{"compound": "ordered In0.125Al0.875N", "space_group": "Cm, #8", "system": "Cr on the Al site, ordered alloy, Wyckoff position 4b, coordinated by 4 N at an average distance of 1.89 Å", "method": "DFT-r2SCAN", "nearest-neighbour distance dNN of Cr (neighbour: N), charge +1 [Å]": 1.84, "distance of the Cr atom from the lattice site, charge +1 [Å]": 0.02, "nearest-neighbour distance dNN of Cr (neighbour: N), charge 0 [Å]": 1.93, "distance of the Cr atom from the lattice site, charge 0 [Å]": 0.06, "nearest-neighbour distance dNN of Cr (neighbour: N), charge -1 [Å]": 2.03, "distance of the Cr atom from the lattice site, charge -1 [Å]": 0.14}